Simulation summary

crystal & symmetry & theory & atomic volume [Å3/atom] \\
\hline
orthorhombic Nb-Ru-Al compound Nb₃Ru₂Al₇ & Fmmm & PBEsol & 15.3 \\
trigonal ordered Ge₀.₅Si₀.₅O₂ & P321 & PBE & 17.2 \\
TaNbCN & Cm & PET-OMAD-S (machine-learned potential) & 11.0 \\
zincblende Si₀.₅Ge₀.₅ & - & PW91 & 21.9 \\